When C on O's site next to Sr on Zr's site in monoclinic ZrO2 in P21/c (charge +2, on the O site with 3 Zr at 2.05 to 2.16 Å, atom: Sr with 6 O at 2.34 to 2.48 Å and 1 C at 2.95 Å, part of the defect) is calculated with PBEsol ΔSCF on r2SCAN geometries (remark: such values missed their lab check, which had only other elements), the Sr 3d core-level shift with respect to Sr_Zr in the -2 charge state is 1.85 eV.
We ran HSE06 ΔSCF on r2SCAN geometries on Ni_Ti in tetragonal SrTiO3 in I4/mcm (charge 0, atom: Sr with 12 O at 2.68 to 2.87 Å and 1 Ni at 3.33 Å, 3.3 Å from the defect) (remark: such values missed their lab check, which had only other elements) and found that its Sr 3d XPS chemical shift relative to the defect-free host is -0.06 eV.